Simulation summary

| Crystal | Symmetry | System | Method | Remark | Result |
|---|---|---|---|---|---|
| trigonal Cd₃Se₂Te | P3m1 | (112̄0) surface plane, 4.4 Å thick film | HSEsol | - | conduction band minimum below the vacuum level 3.4 eV |
| orthorhombic TaWMo | Fmm2 | (100) surface plane, 4.8 Å thick film | DFT-PBE | doubtful: it includes the strain energy of another functional's geometry | surface energy σ 3.5 J/m^2 |
| monoclinic Ga₃AlAs₂P₂ | Cm | (010) surface plane, 9.8 Å thick film | HSE06@PBE | - | ionization potential (IP) 5.6 eV |
| WSiC2 | P63mc | neutral H interstitial, 32-atom cell | DFT-PBE | - | electronic DOS in a window of about ±0.4 eV centered on the Fermi energy 0.387 states/eV per atom |